When an O atom (of a hydroxyl; neighbours Ga at 1.84 Å (which has 4 O), In at 2.12 Å (5 O); H at 1.018 Å; 1.02 Å from the defect) at interstitial H (charge -1; as a hydroxyl; nearest metals Ga at 2.4 Å, Zn at 2.5 Å, In at 2.6 Å, Zn at 2.7 Å and Ga at 3.1 Å) in a-InGaZnO (In:Ga:Zn = 2:1:1) is calculated with HSE06 on r²SCAN geometries (remark: such values missed their lab check; a learned potential made the glass; metals trap two of the electrons, and in HSE06 such forms are almost never as stable as charge +1; includes a lasting rearrangement of the glass), the C_Q(¹⁷O) is 5.45 MHz and the ηQ is 0.31.
When hydrolysis of the Sc–N bond in the ScN cluster model Sc(OH)2(H2O)-NHSc(OH)2(H2O) by H2O in aqueous solution (3 extra explicit H2O, pure water, hydrolysis reaction) is calculated with ωB97M-V/SMD//B3LYP-D4 (remark: this method missed its lab check; includes the metal's uptake of water; the metal may hold too few waters; forms with a further bridge, which can be much lower, were left out), the ΔEel(separated reactants → reactant complex) is -143.1 kJ mol⁻¹, the electronic energy of the transition state relative to the separated reactants (Sc-N breaks and H transfer) is -92.4 kJ/mol and the electronic energy of the product complex relative to the isolated reactants is -181.8 kJ mol⁻¹.
We ran HSE06 on interstitial H in amorphous InGaZnO4 (cooled at 3 K/ps) (168-atom sample no. 4, Fermi level at the conduction band minimum, against ½H2) (remark: a learned potential made the glass; the activation energy is too high, to judge by measurements) and found that its sum of the lowest formation energy and the long-range migration barrier, charge +1 is 0.33 eV.
When an O atom (bonded to 3 In and 1 Zn; 2.59 Å from the defect) at an O vacancy holding one H (charge -1; as H on metal; the missing O was bonded to 3 In and 1 Zn; nearest metals In at 1.9 Å, Zn at 2.3 Å, In at 2.3 Å, In at 2.5 Å and In at 3.7 Å) in a-InGaZnO (In:Ga:Zn = 5:1:3) is calculated with HSE06 on r²SCAN geometries (remark: such values missed their lab check; a learned potential made the glass; it may ionize in a larger cell; metals trap two of the electrons, and in HSE06 such forms are almost never as stable as charge +1; the sign means little, as η is near 1), the C_Q(¹⁷O) is -1.27 MHz.
When cubic ScIr3B (Pm-3m, No. 221) (r²SCAN geometry) is calculated with r2SCAN, the areal ballistic conductance for transport normal to the (001) plane is 0.552 ×10¹⁵ S/m², the areal ballistic conductance for transport normal to the (110) plane is 0.518 ×10¹⁵ S/m² and the areal ballistic conductance for transport normal to the (111) plane is 0.533 ×10¹⁵ S/m².
When the reaction hfac* + H2O* → Hhfac* + OH* on Ir(111) (Hhfac: hexafluoroacetylacetone (enol), hfac: hexafluoroacetylacetonate) is calculated with optB88-vdW//rev-vdW-DF2 (remark: not checked against measurements), the reaction energy with each species adsorbed separately is 0.21 eV.
We ran r²SCAN-D4//ωB97X-D3(BJ) on the gas-phase ion-pair formation e⁻ + SiF3(SMe) → SiF3⁻ + SMe⁺ + e⁻ (remark: not checked against measurements) and found that its 0 K thermochemical limit for the reaction is 10.73 eV.
We ran r²SCAN with a full core hole on an O atom (neighbours Zn at 1.92 Å (which has 4 O), Zn at 2.01 Å (4 O), Zn at 2.04 Å (4 O), In at 2.09 Å (6 O)) in amorphous indium zinc oxide with an atomic In:Zn ratio of 1:3 (no defects, quench #3, broadening = 1 eV, energy calibrated to expt. ZnO peak) (remark: not checked against measurements; a learned potential made the glass) and found that its O K-edge XANES peak height (absolute cross section, peak 1 of 3) is 0.87 Mb, its σ_peak (O K-edge, 2nd of 3 peaks) is 0.83 Mb and its oxygen K-edge X-ray absorption cross section at peak 3 of 3 is 0.78 Mb.